Simulation summary

[r²SCAN+SOC] Ta₂Ni₂GeSi (space group Pmc2₁), Al_Si, substituted fraction x = 1/4 (remark: doubtful: it includes the strain energy of another functional's geometry): ΔE_sub = 1.05 eV
[r²SCAN+rVV10] VMo₂ (space group C2/m), (001) face, thickness t = 4.4 Å: specific surface energy = 3.31 J/m^2
[PBEsol] Bi3SeS3 (space group P21/m), (010) surface, 3.8 Å film (remark: doubtful): density of electronic states g(E) within roughly 0.2 eV on either side of the Fermi level = 0.312 states/eV per atom
[LC-ωPBE] In₆Al₂P₇Sb (space group R3m), neutral V_In (site 6 of 6), 48 atoms/cell (remark: doubtful): computed maximum gap around the Fermi energy = 1.111 eV
[r2SCAN] Ca₃Ga₂Ge₄ (space group C2/m), (010) face, thickness t = 8.2 Å (remark: doubtful: the cells may differ in a second way, such as a distortion that only some of them made, so their differences needn't come from the stated change): work function Φ = 3.51 eV
[PBEsol] Cd₂OSe (space group Pnma), (100) face, thickness t = 6.0 Å: EA = 4.57 eV
[HSE06] CaAg₂ZnF₈ (space group C2/m), (010) face, thickness t = 6.9 Å: computed band gap E_g = 0.30 eV
[PBEsol] CaTi₂O₄ (space group Cmcm), Mg_Ca, substituted fraction x = 1/6: ΔE_sub = 1.41 eV